First-principles data

Calculations on the bcc W(110) / 7 atomic planes of Ta-terminated rock-salt TaN(111) / fcc Cu(111) junction (listed from the bottom up, matched at 10:9:12 surface cells, strained by up to 4.1%, each crystal's close-packed rows turned from the last one's by 0° then 29°) with PBEsol + Landauer transport (remark: the same calculation in r2SCAN missed its lab check on sharp joins of pure metals; an idealized interface; a lower structure may exist) yield an areal resistance of 3.13 fΩ m², an average electron reflection coefficient, incident from the bottom W of 73.5 %, a 1 − T̄ for electrons incident from the upper Cu (T̄ = mean transmission probability) of 78.1 % and a Landauer–Büttiker conductance per unit area of 0.2426 ×10¹⁵ S/m².
With LAK + Landauer transport, we obtain for the Σ59 (553)[1-10] symmetric tilt grain boundary in fcc Au (remark: the same calculation in r2SCAN missed its lab check) an areal resistance of 0.281 fΩ m², an average reflection probability R of 19.6 % and a Landauer–Büttiker conductance per unit area of 0.6974 ×10¹⁵ S/m².
With PBEsol + Landauer transport, we obtain for the Σ3 (11-1)/(-1-15)[1-10] asymmetric tilt grain boundary in fcc Rh (remark: the same calculation in r2SCAN missed its lab check) an areal resistance of 0.355 fΩ m², an electron reflection coefficient R (mean), (111̄) side incidence of 42.8 %, an electron reflection coefficient R (mean), (1̄1̄5) side incidence of 46.6 % and a Landauer–Büttiker conductance per unit area of 1.260 ×10¹⁵ S/m².
Calculations on the 107-degree asymmetric grain boundary joining (3 1 7̄) and (1̄ 5̄ 7) planes in TiSi₂ with the C54 structure (axes labelled so that a < b < c) with r²SCAN + Landauer transport (remark: this method missed its lab check on pure metals' clean boundaries; a form of nearly equal energy has another resistance) yield an areal resistance of 1.98 fΩ m², an average reflection probability R of 54.6 % and a Landauer–Büttiker conductance per unit area of 0.2750 ×10¹⁵ S/m².
Calculations on the junction with 6 atomic layers of NaCl-type TiN(001) sandwiched between bcc Mo(110) electrodes (written from the bottom layer up, lattice-matched with 7:5:7 surface cells, strains up to 2.6%, close-packed rows misoriented by 9° at the lower interface and 9° at the upper) with PBEsol + Landauer transport (remark: the same calculation in r2SCAN missed its lab check on sharp joins of pure metals; an idealized interface) yield an areal resistance of 1.45 fΩ m², an average reflection probability R of 64.4 % and a Landauer–Büttiker conductance per unit area of 0.4445 ×10¹⁵ S/m².
Calculations on the all-bcc W(110)/Mo(110)/W(110) junction with 2 atomic layers of Mo (stacking listed from the bottom, up to 0.4% strain, close-packed rows aligned) with PBEsol + Landauer transport (remark: the same calculation in r2SCAN missed its lab check on sharp joins of pure metals; an idealized interface) yield an areal resistance of 0.165 fΩ m², an average reflection probability R of 12.8 % and a Landauer–Büttiker conductance per unit area of 0.7752 ×10¹⁵ S/m².
Calculations on the (112̄3) twin GB in TaN (WC prototype) with PBEsol + Landauer transport (remark: the same calculation in r2SCAN missed its lab check on pure metals' clean boundaries; sensitive to the cell, as the crystal has few channels) yield an areal resistance of 28.8 fΩ m², an average reflection probability R of 51.4 % and a Landauer–Büttiker conductance per unit area of 0.01789 ×10¹⁵ S/m².
With r²SCAN + Landauer transport, we obtain for the Σ9 (114)[1-10] symmetric tilt grain boundary in fluorite NiSi2 (remark: this method missed its lab check on pure metals' clean boundaries; a lower structure may exist) an areal resistance of 4.45 fΩ m², an average reflection probability R of 70.3 % and a Landauer–Büttiker conductance per unit area of 0.1578 ×10¹⁵ S/m².
With PBEsol + spin-orbit coupling + Landauer transport, we obtain for the C40 TaSi2(0001) / 7 atomic planes of N-terminated rock-salt TiN(111) / C40 TaSi2(0001) junction (listed from the bottom up, matched at 3:7:3 surface cells, strained by up to 3%, each crystal's close-packed rows turned from the last one's by 17° then 17°) (remark: the same calculation in r2SCAN missed its lab check on sharp joins of pure metals; an idealized interface) an areal resistance of 5.82 fΩ m², an average reflection probability R of 67.0 % and a Landauer–Büttiker conductance per unit area of 0.1152 ×10¹⁵ S/m².
With r²SCAN + Landauer transport, we obtain for the (1 0 11)[010] symmetric tilt grain boundary in C11b MoSi2 (remark: this method missed its lab check on pure metals' clean boundaries; sensitive to the cell, as the crystal has few channels; may not be converged) an areal resistance of 12.9 fΩ m², an average reflection probability R of 62.3 % and a Landauer–Büttiker conductance per unit area of 0.04825 ×10¹⁵ S/m².
With r²SCAN + Landauer transport, we obtain for the Σ3(778̄)/(1̄1̄4)[11̄0] asymmetric tilt GB in bcc Ta (remark: this method missed its lab check; may not be converged) an areal resistance of 0.452 fΩ m², an electron reflection coefficient R (mean), (778̄) side incidence of 43.4 %, an electron reflection coefficient R (mean), (1̄1̄4) side incidence of 44.6 % and a Landauer–Büttiker conductance per unit area of 0.9723 ×10¹⁵ S/m².
Calculations on the Σ3 asymmetric tilt grain boundary in face-centred cubic iridium that joins an (775̄) plane to an (1̄ 1̄ 11) plane about the [11̄0] tilt axis with r²SCAN + Landauer transport (remark: this method missed its lab check; may not be converged) yield an areal resistance of 0.487 fΩ m², an electron reflection coefficient R (mean), (775̄) side incidence of 47.4 %, an electron reflection coefficient R (mean), (1̄ 1̄ 11) side incidence of 50.4 % and a Landauer–Büttiker conductance per unit area of 1.004 ×10¹⁵ S/m².
With r²SCAN + Landauer transport, we obtain for the Σ33 (441)[1-10] symmetric tilt grain boundary in CsCl-type NiAl (remark: this method missed its lab check on pure metals' clean boundaries) an areal resistance of 0.540 fΩ m², an average reflection probability R of 36.0 % and a Landauer–Büttiker conductance per unit area of 0.6670 ×10¹⁵ S/m².
With PBEsol + Landauer transport, we obtain for the bcc W(110) / 12.3 Si atoms per nm² / bcc W(110) junction (listed from the bottom up, close-packed rows parallel) (remark: the same calculation in r2SCAN missed its lab check on sharp joins of pure metals; an idealized interface) an areal resistance of 1.63 fΩ m², an average reflection probability R of 59.3 % and a Landauer–Büttiker conductance per unit area of 0.3627 ×10¹⁵ S/m².
With LDA + Landauer transport, we obtain for the Σ9 (114)[1-10] symmetric tilt grain boundary in bcc V (remark: the same calculation in r2SCAN missed its lab check; its magnetic state is unsure; may not be converged) an areal resistance of 0.590 fΩ m², an average reflection probability R of 56.9 % and a Landauer–Büttiker conductance per unit area of 0.9636 ×10¹⁵ S/m².
With r²SCAN + Landauer transport, we obtain for the hcp Ru(0001) / ~5 Å melt-quenched TaN / hcp Ru(0001) junction (ensemble mean of 3 small samples, stack listed upward from the bottom, close-packed rows parallel) (remark: this method missed its lab check on sharp joins of pure metals; a learned potential made the glass) an areal resistance of 2.58 fΩ m².
With PBEsol + Landauer transport, we obtain for the bcc Mo(110) / 7.2 O atoms per nm² / hcp Ru(0001) junction (bottom layer named first, 14:15 surface-cell coincidence, residual strain ≤ 1.4%, close-packed rows at 11° to those of the preceding crystal) (remark: the same calculation in r2SCAN missed its lab check on sharp joins of pure metals; an idealized interface) an areal resistance of 1.37 fΩ m², an average electron reflection coefficient, incident from the bottom Mo of 60.7 %, a 1 − T̄ for electrons incident from the upper Ru (T̄ = mean transmission probability) of 71.0 % and a Landauer–Büttiker conductance per unit area of 0.4797 ×10¹⁵ S/m².
Calculations on the Σ5 (310)[001] symmetric tilt grain boundary in rock-salt TiN with LAK + Landauer transport (remark: the same calculation in r2SCAN missed its lab check on pure metals' clean boundaries) yield an areal resistance of 1.64 fΩ m², an average reflection probability R of 66.2 % and a Landauer–Büttiker conductance per unit area of 0.4046 ×10¹⁵ S/m².
With PBEsol + Landauer transport, we obtain for an asymmetric 22° grain boundary in hexagonal close-packed ruthenium with boundary planes (10 9̄ 1̄ 7)/(5 1̄1 6 7) (remark: the same calculation in r2SCAN missed its lab check) an areal resistance of 0.667 fΩ m², an electron reflection coefficient R (mean), (10 9̄ 1̄ 7) side incidence of 50.8 %, an electron reflection coefficient R (mean), (5 1̄1 6 7) side incidence of 51.9 % and a Landauer–Büttiker conductance per unit area of 0.7691 ×10¹⁵ S/m².
Calculations on the junction of (111)-oriented fcc aluminum with (110)-oriented C11b-phase MoSi₂ (bottom layer named first, 7:3 surface-cell coincidence, residual strain ≤ 2.5%, close-packed rows at 19° to those of the preceding crystal) with PBEsol + Landauer transport (remark: the same calculation in r2SCAN missed its lab check on sharp joins of pure metals; an idealized interface; sensitive to the cell, as the crystal has few channels) yield an areal resistance of 8.31 fΩ m², an average electron reflection coefficient, incident from the bottom Al of 94.3 %, an average reflection probability of electrons arriving from the overlying MoSi₂ of 35.9 % and a Landauer–Büttiker conductance per unit area of 0.07833 ×10¹⁵ S/m².
With r²SCAN + Landauer transport, we obtain for the (111) twin GB in NiSi (MnP prototype) (remark: this method missed its lab check on pure metals' clean boundaries) an areal resistance of 1.55 fΩ m², an average reflection probability R of 48.6 % and a Landauer–Büttiker conductance per unit area of 0.3141 ×10¹⁵ S/m².
With PBEsol + Landauer transport, we obtain for the Σ25 (430)[001] symmetric tilt grain boundary in fcc Ag (remark: the same calculation in r2SCAN missed its lab check) an areal resistance of 0.0940 fΩ m², an average reflection probability R of 7.80 % and a Landauer–Büttiker conductance per unit area of 0.8295 ×10¹⁵ S/m².
Calculations on the L12 Al3Sc(111) / about 10 Å of melt-quenched TaN / L12 Al3Sc(111) junction (lowest-energy one of 3 small samples, layers from the bottom up, close-packed rows in parallel, electrodes twinned) with r²SCAN + Landauer transport (remark: this method missed its lab check on sharp joins of pure metals; a learned potential made the glass; the film has reacted with the leads) yield an areal resistance of 6.81 fΩ m², an average reflection probability R of 78.6 % and a Landauer–Büttiker conductance per unit area of 0.1154 ×10¹⁵ S/m².
Calculations on the metal-to-metal interface of fcc Cu(001) with an interfacial O dose of 15.6 × 10¹⁴ at/cm² (bottom-to-top order, close-packed directions parallel) with LDA + Landauer transport (remark: the same calculation in r2SCAN missed its lab check on sharp joins of pure metals; an idealized interface; its magnetic state is unsure; a lower structure may exist) yield an areal resistance of 3.28 fΩ m², an average reflection probability R of 78.5 % and a Landauer–Büttiker conductance per unit area of 0.2397 ×10¹⁵ S/m².
With LAK + Landauer transport, we obtain for the asymmetric 52.2° grain boundary (5 -11 3)/(-5 -9 7) (Σ31) in bcc Mo (remark: the same calculation in r2SCAN missed its lab check) an areal resistance of 0.966 fΩ m², an electron reflection coefficient R (mean), (5 1̄1 3) side incidence of 53.0 %, an electron reflection coefficient R (mean), (5̄ 9̄ 7) side incidence of 52.4 % and a Landauer–Büttiker conductance per unit area of 0.5457 ×10¹⁵ S/m².
With PBEsol + Landauer transport, we obtain for the bcc Mo(110) / CsCl-type RuAl(110) junction (listed from the bottom up, matched at 4:2 surface cells, strained by up to 2.8%, close-packed rows parallel) (remark: the same calculation in r2SCAN missed its lab check on sharp joins of pure metals; an idealized interface) an areal resistance of 2.62 fΩ m², an average electron reflection coefficient, incident from the bottom Mo of 76.8 %, an average reflection probability of electrons arriving from the overlying RuAl of 77.4 % and a Landauer–Büttiker conductance per unit area of 0.2944 ×10¹⁵ S/m².
Calculations on the W-terminated WC-type WC(0001) / hcp Ru(0001) junction (listed from the bottom up, matched at 13:16 surface cells, strained by up to 1.5%, each crystal's close-packed rows turned from the last one's by 14°) with PBEsol + Landauer transport (remark: the same calculation in r2SCAN missed its lab check on sharp joins of pure metals; an idealized interface) yield an areal resistance of 4.92 fΩ m², a mean electron reflection coefficient for incidence from the bottom WC layer of 40.1 %, a 1 − T̄ for electrons incident from the upper Ru (T̄ = mean transmission probability) of 92.1 % and a Landauer–Büttiker conductance per unit area of 0.1344 ×10¹⁵ S/m².
Calculations on a junction of two Si-terminated CaF2-type CoSi₂(111) electrodes separated by a layer of C with an areal density of 8.2 atoms nm⁻² (aligned leads with parallel close-packed rows, layers given bottom to top) with PBEsol + Landauer transport (remark: the same calculation in r2SCAN missed its lab check on sharp joins of pure metals; an idealized interface) yield an areal resistance of 0.991 fΩ m², an average reflection probability R of 45.3 % and a Landauer–Büttiker conductance per unit area of 0.4573 ×10¹⁵ S/m².
Calculations on the junction of (111)-oriented fcc iridium with (110)-oriented C11b-phase MoSi₂ (stacking listed from the bottom, 3:1 coincidence supercell, up to 2.2% strain, close-packed rows aligned) with PBEsol + spin-orbit coupling + Landauer transport (remark: the same calculation in r2SCAN missed its lab check on sharp joins of pure metals; an idealized interface; sensitive to the cell, as the crystal has few channels) yield an areal resistance of 11.8 fΩ m², an average electron reflection coefficient, incident from the bottom Ir of 96.7 %, an average reflection probability of electrons arriving from the overlying MoSi₂ of 49.5 % and a Landauer–Büttiker conductance per unit area of 0.06180 ×10¹⁵ S/m².
With PBEsol + Landauer transport, we obtain for the fcc Rh(111) / L10 TiAl(101) junction (bottom layer named first, 13:6 surface-cell coincidence, residual strain ≤ 1%, close-packed rows at 16° to those of the preceding crystal) (remark: the same calculation in r2SCAN missed its lab check on sharp joins of pure metals; an idealized interface; its magnetic state is unsure) an areal resistance of 1.08 fΩ m², an average electron reflection coefficient, incident from the bottom Rh of 75.6 %, an average reflection probability of electrons arriving from the overlying TiAl of 39.2 % and a Landauer–Büttiker conductance per unit area of 0.5315 ×10¹⁵ S/m².
Calculations on the Σ49 (9-14)[11-2] symmetric tilt grain boundary in fcc Al with r²SCAN + Landauer transport (remark: this method missed its lab check) yield an areal resistance of 0.374 fΩ m², an average reflection probability R of 34.7 % and a Landauer–Büttiker conductance per unit area of 0.9279 ×10¹⁵ S/m².
With LAK + Landauer transport, we obtain for the asymmetric 43.2° grain boundary (5 -8 4)/(-10 -2 1) (Σ35) in fluorite AuAl2 (remark: the same calculation in r2SCAN missed its lab check on pure metals' clean boundaries) an areal resistance of 1.15 fΩ m², an electron reflection coefficient R (mean), (5 8̄ 4) side incidence of 46.1 %, an electron reflection coefficient R (mean), (1̄0 2̄ 1) side incidence of 45.9 % and a Landauer–Büttiker conductance per unit area of 0.3984 ×10¹⁵ S/m².